Calculated properties

LiMgIr₄Sn₄ [Pmm2, #25], -1.5% biaxial strain in the (001) plane
functional: GGA-PBEsol
theoretical energy gap: 0.00 eV

MoRh [P4/mmm, #123], -2.4% biaxial strain in the (001) plane
functional: HSE06
theoretical energy gap: 0.00 eV
observed: unstrained MoRh (phase not stated): band gap 0 eV (a metal, no gap)

Ba2SBr2 [R-3m], on the lattice of Pb2SBr2
functional: HSE06
theoretical energy gap: 3.85 eV

LiOsAs₂O₆ [R3, #146]
functional: HSE06
theoretical energy gap: 2.12 eV